1. ordered Cd0.2Zn0.8Te in R3m, rhombohedral: Stillinger-Weber (force field) volume 29 Å³/atom
2. BaMg3Se4 in Pm-3m, cubic: DFT-r2SCAN formation energy -1.4 eV/atom
3. HfPtZn in P-62m: DFT-HSE06 formation energy -0.9 eV/atom
4. Li2Ba2PAs in P-6m2, hexagonal: DFT-HSE06 (remark: doubtful) mean electron effective mass 0.27 m_e